the cesium rubidium lead chloride CsRbPb₂Cl₆ (No. 31) (in the unit cell of CsRbPb₂Br₆) was studied in rMS-RPBEl (remark: doubtful: it relaxed to a cell whose proportions differ from the given one's by over 8%), where its calculated band gap equals 3.67 eV.